DFT results

Calculations on the reaction HI(g) → I(surface) + 1/2 H2(g) on initially bare Ge(100), with buckled dimers (p(2×2)), after adsorbing 1.6 I per nm² (1.28 nm² cell) with RPBE//r2SCAN+rVV10 (remark: r2SCAN+rVV10 missed its lab check on metals) yield a mean differential reaction energy over the range from zero to this coverage of -1.16 eV.

Calculations on the reaction 1/2 H2(g) → H(surface) on GaAs(110) surface carrying 8.9 adsorbed hydrogen atoms per nm², with no adsorbates beforehand (1.35 nm² cell) with HSE06//r2SCAN+rVV10 (remark: r2SCAN+rVV10 missed its lab check on metals) yield a mean differential reaction energy over the range from zero to this coverage of -0.15 eV and an avg. reaction energy, initial coverage 5.9 nm⁻², final coverage as stated of -0.22 eV.

With r2SCAN+rVV10, we obtain for the reaction 1/2 O2(g) → O(surface) on initially bare Nb(110), after adsorbing 1.1 O per nm² (0.92 nm² cell) (remark: this method missed its lab check) a mean differential reaction energy over the range from zero to this coverage of -5.16 eV.

Calculations on the reaction OH(surface) + 1/2 Cl2(g) → Cl(surface) + 1/2 O2(g) + 1/2 H2(g) on rearranged form of hydroxylated tetragonal SrTiO3(001), SrO-ended, with OH that bridge two Sr and lattice OH, after replacing 3.3 OH per nm² by Cl (1.21 nm² cell) with rev-vdW-DF2//r2SCAN+rVV10 (remark: not checked against measurements) yield a mean differential reaction energy over the range from zero to this coverage of 0.69 eV.

Calculations on the reaction 1/2 H2(g) → H(surface) on (110) surface of rutile SnO2, bare before adsorption, with 4.7 H per square nanometre (1.29 nm² cell) with RPBE//r2SCAN+rVV10 (remark: not checked against measurements; a rebuilt layer, which a real surface needn't reach; electrons probably enter the slab's conduction band, so it's sensitive to the cell and method; sensitive to the slab's thickness) yield a mean differential reaction energy over the range from zero to this coverage of -0.76 eV and an avg. reaction energy, initial coverage 3.1 nm⁻², final coverage as stated of -0.31 eV.

Calculations on the reaction 1/2 O2(g) → O(surface) on initially bare Ag(100), after adsorbing 3.0 O per nm² (1.33 nm² cell) with RPBE//r2SCAN+rVV10 (remark: r2SCAN+rVV10 missed its lab check) yield a mean differential reaction energy over the range from zero to this coverage of -0.35 eV and an avg. reaction energy, initial coverage 0.8 nm⁻², final coverage as stated of -0.37 eV.

With r2SCAN+rVV10, we obtain for the reaction F(g) → F(surface) on Ir(100) surface carrying 10.2 adsorbed fluorine atoms per nm², with no termination before adsorption (1.18 nm² cell) (remark: this method missed its lab check) a mean differential reaction energy over the range from zero to this coverage of -3.71 eV.

Calculations on the reaction Cl(g) → Cl(surface) on rearranged clean β-Si3N4(0001) + 4.0 Cl(ads) per nm² (1.50 nm² cell) with rev-vdW-DF2//r2SCAN+rVV10 (remark: not checked against measurements; a rebuilt layer, which a real surface needn't reach; its edge-sharing tetrahedra may be unusually reactive) yield a mean differential reaction energy over the range from zero to this coverage of -3.71 eV.

With RPBE//r2SCAN+rVV10, we obtain for the reaction 1/2 H2(g) → H(surface) on initially clean cubic TaN(100) after adsorption of 20.8 H atoms per nm² (0.77 nm² cell) (remark: not checked against measurements; a rebuilt layer, which a real surface needn't reach; r2SCAN+rVV10's magnetism here may be an artefact; the slab may be too thin; the starting surface has a lower form) a mean differential reaction energy over the range from zero to this coverage of -0.32 eV and an avg. reaction energy, initial coverage 15.6 nm⁻², final coverage as stated of -0.37 eV.

With r2SCAN+rVV10, we obtain for the reaction Br(g) → Br(surface) on initially bare 4H-SiC(11-20), after adsorbing 1.9 Br per nm² (1.07 nm² cell) (remark: this method missed its lab check on metals) a mean differential reaction energy over the range from zero to this coverage of -3.12 eV.

Calculations on the reaction O(surface) + 2 HF(g) → 2 F(surface) + H2O(g) on (0001) face of hexagonal La2O3, initially bare, after each of 5.8 O per nm² is replaced by 2 F (1.20 nm² cell) with rev-vdW-DF2//r2SCAN+rVV10 (remark: not checked against measurements; a rebuilt layer, which a real surface needn't reach; the slab may be too thin) yield a mean differential reaction energy over the range from zero to this coverage of -3.12 eV and an avg. reaction energy, initial coverage 3.3 nm⁻², final coverage as stated of -3.31 eV.

Calculations on the reaction 1/2 N2(g) → N(surface) on rearranged form of bare C54-TiSi2(001), after adsorbing 7.7 N per nm² (1.57 nm² cell) with rev-vdW-DF2//r2SCAN+rVV10 (remark: not checked against measurements; a rebuilt layer, which a real surface needn't reach) yield a mean differential reaction energy over the range from zero to this coverage of -1.47 eV and an avg. reaction energy, initial coverage 5.1 nm⁻², final coverage as stated of -1.31 eV.

Calculations on the reaction HBr(g) → HBr(surface, split or whole) on initially bare m-WO3(001) after adsorption of 3.7 HBr/nm² (1.08 nm² cell) with r2SCAN+rVV10 (remark: not checked against measurements) yield a mean differential reaction energy over the range from zero to this coverage of -1.00 eV and an avg. reaction energy, initial coverage 2.8 nm⁻², final coverage as stated of -1.03 eV.

Calculations on the reaction I(g) → I(surface) on Au(100) surface carrying 0.7 adsorbed iodine atoms per nm², with no termination before adsorption (1.34 nm² cell) with RPBE//r2SCAN+rVV10 (remark: r2SCAN+rVV10 missed its lab check) yield a mean differential reaction energy over the range from zero to this coverage of -1.75 eV.

Calculations on the reaction Cl(g) → Cl(surface) on initially bare Si0.5Ge0.5(100)-p(2×2) with buckled dimers after adsorption of 8.2 Cl per nm² (1.23 nm² cell) with RPBE//r2SCAN+rVV10 (remark: r2SCAN+rVV10 missed its lab check on metals; a rebuilt layer, which a real surface needn't reach; one random arrangement of the alloy) yield a mean differential reaction energy over the range from zero to this coverage of -3.14 eV.

With rev-vdW-DF2//r2SCAN+rVV10, we obtain for the reaction O(surface) + H2S(g) → S(surface) + H2O(g) on S-substituted anatase TiO2(001) (7.0 O per nm² replaced by S, starting from the bare surface) (1.28 nm² cell) (remark: not checked against measurements; the starting surface has a lower form) an avg. reaction energy, initial coverage 5.5 nm⁻², final coverage as stated of 0.31 eV.

With r2SCAN+rVV10, we obtain for the reaction NH3(g) → N(surface) + 3/2 H2(g) on initially bare Si(100), with buckled dimers (p(2×2)), after adsorbing 3.4 N per nm² (1.18 nm² cell) (remark: this method missed its lab check on metals; a rebuilt layer, which a real surface needn't reach) a mean differential reaction energy over the range from zero to this coverage of -0.45 eV.

Calculations on the reaction H(g) → H(surface) on Co(0001) surface carrying 6.3 adsorbed hydrogen atoms per nm², with no termination before adsorption (0.63 nm² cell) with RPBE//r2SCAN+rVV10 (remark: r2SCAN+rVV10 missed its lab check) yield a mean differential reaction energy over the range from zero to this coverage of -2.68 eV.

With r2SCAN+rVV10, we obtain for the reaction NH2(surface) + HBr(g) → Br(surface) + NH3(g) on GaN(0001), with NH2 on three in four of the top Ga atoms and NH3 on the rest, after replacing 1.0 NH2 per nm² by Br (1.05 nm² cell) (remark: not checked against measurements; the polar slab has an unscreened field) a mean differential reaction energy over the range from zero to this coverage of -1.29 eV.

Calculations on the reaction S(g) → S(surface) on W(110) surface carrying 14.2 adsorbed sulfur atoms per nm², with no termination before adsorption (0.85 nm² cell) with r2SCAN+rVV10 (remark: this method missed its lab check; a rebuilt layer, which a real surface needn't reach) yield a mean differential reaction energy over the range from zero to this coverage of -5.06 eV.

Calculations on the reaction H2O(g) → O(surface) + H2(g) on Rh(111) surface carrying 24.1 adsorbed oxygen atoms per nm², with no termination before adsorption (0.75 nm² cell) with RPBE//r2SCAN+rVV10 (remark: r2SCAN+rVV10 missed its lab check; a rebuilt layer, which a real surface needn't reach; r2SCAN+rVV10's magnetism here may be an artefact) yield a mean differential reaction energy over the range from zero to this coverage of 1.56 eV.

With RPBE//r2SCAN+rVV10, we obtain for the reaction HCl(g) → HCl(surface, split or whole) on pristine AlN(10-10) after adsorption of 9.7 HCl/nm² (0.93 nm² cell) (remark: not checked against measurements; a rebuilt layer, which a real surface needn't reach) an avg. reaction energy, initial coverage 6.5 nm⁻², final coverage as stated of -0.31 eV.

Calculations on the reaction HCl(g) → HCl(surface, split or whole) on rearranged form of α-cristobalite SiO2(101) with NH2, after adsorbing 4.9 HCl per nm² (1.63 nm² cell) with rev-vdW-DF2//r2SCAN+rVV10 (remark: not checked against measurements; the surface is metastable, as it has a lower form) yield a mean differential reaction energy over the range from zero to this coverage of -0.96 eV and an avg. reaction energy, initial coverage 3.7 nm⁻², final coverage as stated of -1.01 eV.

With RPBE//r2SCAN+rVV10, we obtain for the reaction HF(g) → F(surface) + 1/2 H2(g) on ZrN(100) surface carrying 28.6 adsorbed fluorine atoms per nm², with no adsorbates beforehand (0.84 nm² cell) (remark: not checked against measurements; a rebuilt layer, which a real surface needn't reach; its electronic state is in doubt; the slab may be too thin) a mean differential reaction energy over the range from zero to this coverage of -1.15 eV.

With r2SCAN+rVV10, we obtain for the reaction 1/2 Br2(g) → Br(surface) on Pd(111) surface carrying 15.3 adsorbed bromine atoms per nm², with no termination before adsorption (0.79 nm² cell) (remark: this method missed its lab check; a rebuilt layer, which a real surface needn't reach; its electronic state is in doubt; r2SCAN+rVV10's magnetism here may be an artefact) a mean differential reaction energy over the range from zero to this coverage of -1.15 eV and an avg. reaction energy, initial coverage 11.5 nm⁻², final coverage as stated of -0.57 eV.

Calculations on the reaction HCl(g) → HCl(surface, split or whole) on HCl-dosed hydroxylated m-ZrO2(001), 7.5 bridging OH/nm² before dosing and 1.9 HCl/nm² adsorbed (1.07 nm² cell) with RPBE//r2SCAN+rVV10 (remark: not checked against measurements) yield a mean differential reaction energy over the range from zero to this coverage of -0.66 eV and an avg. reaction energy, initial coverage 0.9 nm⁻², final coverage as stated of -0.67 eV.

Calculations on the reaction O(surface) + 2 HF(g) → 2 F(surface) + H2O(g) on fluorinated rutile GeO2(110), with 5.6 terminal F and 5.6 bridging F per nm², after replacing 0.9 O per nm² by 2 F each (1.07 nm² cell) with rev-vdW-DF2//r2SCAN+rVV10 (remark: not checked against measurements; a rebuilt layer, which a real surface needn't reach; sensitive to the slab's thickness) yield a mean differential reaction energy over the range from zero to this coverage of 0.09 eV.

Calculations on the reaction I(g) → I(surface) on Ru(10-10) surface carrying 6.5 adsorbed iodine atoms per nm², with no termination before adsorption (0.92 nm² cell) with RPBE//r2SCAN+rVV10 (remark: r2SCAN+rVV10 missed its lab check; its electronic state is in doubt; r2SCAN+rVV10's magnetism here may be an artefact) yield a mean differential reaction energy over the range from zero to this coverage of -2.60 eV.

With rev-vdW-DF2//r2SCAN+rVV10, we obtain for the reaction HF(g) → HF(surface, split or whole) on rearranged form of fluorinated wurtzite ZnO(10-10), with F, after adsorbing 0.7 HF per nm² (1.34 nm² cell) (remark: not checked against measurements; a rebuilt layer, which a real surface needn't reach) a mean differential reaction energy over the range from zero to this coverage of -0.62 eV.

With rev-vdW-DF2//r2SCAN+rVV10, we obtain for the reaction Cl(g) → Cl(surface) on clean C(100)-(2×1) surface of diamond, with symmetric dimers, after uptake of 11.9 Cl atoms/nm² (1.01 nm² cell) (remark: r2SCAN+rVV10 missed its lab check on metals; r2SCAN+rVV10's magnetism here may be an artefact) a mean differential reaction energy over the range from zero to this coverage of -2.70 eV.

Calculations on the reaction 1/2 I2(g) → I(surface) on initially bare TiN(100), after adsorbing 5.6 I per nm² (0.71 nm² cell) with r2SCAN+rVV10 (remark: not checked against measurements) yield a mean differential reaction energy over the range from zero to this coverage of -1.83 eV and an avg. reaction energy, initial coverage 2.8 nm⁻², final coverage as stated of -1.69 eV.

With r2SCAN+rVV10, we obtain for the reaction OH(surface) + 1/2 Br2(g) → Br(surface) + 1/2 O2(g) + 1/2 H2(g) on MgO(111) (hydroxylated, initial bridging OH: 13.1 nm⁻², OH replaced by Br: 9.8 nm⁻²) (0.92 nm² cell) (remark: not checked against measurements; a rebuilt layer, which a real surface needn't reach) a mean differential reaction energy over the range from zero to this coverage of 2.35 eV.